reaction HCl* → Cl* + H* on Al-terminated θ-CuAl2(001) precovered with 5.5 Cl per nm², 1.46 nm² surface supercell; harmonic transition-state theory on RPBE//rev-vdW-DF2 (remark: any barrier to entering the layer is left out); log₁₀ of the reaction probability per gas-surface collision at 300 °C, without blocking by the layer: -7.3
the reaction AlH2(N(CH3)2)* → AlH(N(CH3)2)* + H* on Al/Ir-terminated IrAl(110); harmonic transition-state theory on RPBE//rev-vdW-DF2; reactive sticking coefficient at 300 °C (log10): 0.0